Calculated properties

r2SCAN meta-GGA run on Al5Sc4Zn2 (space group P2/m, #10) finished: electrons per atom (filled shells, Sc 3d) = 2.0, band centre from the Fermi level (filled shells, Sc 3d) = -1.61 eV, electrons per atom (filled shells, Zn 3d) = 9.9, band centre from the Fermi level (filled shells, Zn 3d) = -7.47 eV, electrons per atom (filled shells, Al 3p) = 2.5, band centre from the Fermi level (filled shells, Al 3p) = -2.69 eV